| Crystal | Space group | Method | Result |
|---|---|---|---|
| C12H19N5O2 | P-1, triclinic | r²SCAN+rVV10 | electrons per atom (filled shells, C 2p) 2.6; band centre from the valence band top (filled shells, C 2p) -6.16 eV; electrons per atom (filled shells, H 1s) 0.7; band centre from the valence band top (filled shells, H 1s) -5.93 eV; electrons per atom (filled shells, O 2p) 4.5; band centre from the valence band top (filled shells, O 2p) -3.93 eV |
| C3Ga3Ta4W2 | C2/c, monoclinic | DFT (r2SCAN) | resistivity times mean free path along worst axis 34.3 ×10⁻¹⁶ Ω m² |
| B4CeO12Y3 | R32, rhombohedral | r²SCAN+U shifted to the HSE06 gap | refractive index at 589 nm (across c) 1.71; refractive index at 589 nm (along c) 1.66 |
| In6MgSc5 | Immm, orthorhombic | DFT (r2SCAN) | bulk modulus 69 GPa |
| C8H4N8Tl2 | C2/c, monoclinic | r²SCAN+rVV10 | shear modulus 6.0 GPa; Young's modulus 16.6 GPa; Poisson ratio 0.37; density 3.91 g/cm³; hydrostatic bulk modulus 17.2 GPa; universal anisotropy index 3.4 |
| Sc2ZnZr | P4/mmm, tetragonal | DFT (r2SCAN) | interband ε2 (0.5 eV) 74; interband ε2 (0.75 eV) 51; interband ε2 (1 eV) 45; interband ε2 (1.25 eV) 26; interband ε2 (1.5 eV) 17; interband ε2 (2 eV) 17 |
| GeOPtSc4 | Cmcm, orthorhombic | DFT (r2SCAN) | field gradient Vzz (Ge) -4.19 ×10²¹ V/m²; field gradient's asymmetry (Ge) 0.17; quadrupole coupling size (Ge) 19.9 MHz; highest NQR line (Ge) 3.30 MHz; field gradient Vzz (O) 2.78 ×10²¹ V/m²; field gradient's asymmetry (O) 0.07 |
| CdMgS2 | I-42d, tetragonal | DFT (r2SCAN) | bulk modulus 60 GPa |
| AcO8RbS2 | P-1, triclinic | DFT (r2SCAN) | hole mass (at 5° from the normal to the bc plane) 8.1 m_e; hole mass (at 13° from [01−1]) 30 m_e |
| Ca6LaSr5 | Immm, orthorhombic | DFT (r2SCAN) | field gradient Vzz (La) -2.68 ×10²¹ V/m²; field gradient's asymmetry (La) 0.14; quadrupole coupling size (La) 13.4 MHz; highest NQR line (La) 2.86 MHz |
| AlGa3La4 | Pmm2, orthorhombic | DFT (r2SCAN) | calculated band gap 0.0 eV |
| Al4YZn | Cmcm, orthorhombic | DFT (r2SCAN) | reflectance (450 nm) 67 %; reflectance (550 nm) 66 %; reflectance (633 nm) 65 %; reflectance (650 nm) 65 % |